Computed values

## LiZnNbO₄ (space group P4₁22, #91), +1% equibiaxial strain in (100), other strain components zero
DFT (PBEsol) results
mean distance to the closest neighbouring atom: 1.939 Å
d_min(Zn–first shell): 1.967 Å
longest center-to-vertex distance in the Zn coordination polyhedron: 1.983 Å

## NiNb₂O₆ (space group P1̄, #2), using the NiV₂O₆ cell parameters
DFT (PBEsol) results
mean distance to the closest neighbouring atom: 1.827 Å
average distance from the Nb site to its first coordination shell: 1.857 Å

## Sb₂FeNiS₂ (space group Pm, #6), using the Nb₂FeNiS₂ cell parameters
DFT (PBE) results
remark: doubtful
mean distance to the closest neighbouring atom: 2.188 Å
⟨dNN⟩ (Sb site, 8-fold coordination): 2.770 Å

## BeMnAsCl (space group Cm, #8), using the BeMnPCl cell parameters
rev-vdW-DF2 results
mean distance to the closest neighbouring atom: 2.321 Å
⟨dNN⟩ (As site, 4-fold coordination): 2.316 Å